Calculated properties

| formula | case | functional | remark | change from the bulk in the spacing between cation layers 1 and 2 (counted from the surface, mean of both faces) [%] | change from the bulk in the spacing between cation layers 2 and 3 (counted from the surface, mean of both faces) [%] | change from the bulk in the spacing between cation layers 3 and 4 (counted from the surface, mean of both faces) [%] | change from the bulk in the spacing between cation layers 4 and 5 (counted from the surface, mean of both faces) [%] |
|---|---|---|---|---|---|---|---|
| freestanding (100)-oriented tetragonal Hf0.5Zr0.5O2 (P42/nmc) thin film with a thickness of 8 cation layers | indices in the a, b, c = 3.6, 3.6, 5.2 Å setting, Hf/Zr alternating plane by plane, after adsorption of 1 NH3 per side per 37 Å² cell | r2SCAN+rVV10 | not checked against measurements; it may have no barrier to the lower form; only metastable | -20.4 | 15.6 | -9.5 | 9.3 |